Formula, Space group, Method, Nearest-neighbour Ta–Ta distance [Å], Shortest Ta–Rh distance [Å], Shortest Ta–W distance [Å]
cubic Ta₆WRh, Pm-3, r2SCAN, 2.59, 2.89, 2.89